Calculated properties

Task: estimate the RPBE on rescaled rev-vdW-DF2 geometries result for Hf-doped stepped Mo(321) (one dopant atom on the Mo site 4.0 Å below the surface) (remark: the same calculation in rev-vdW-DF2 missed its lab check on pure metals).
Answer: E_f(Hf_Mo) with respect to solid Hf and Mo -0.37 eV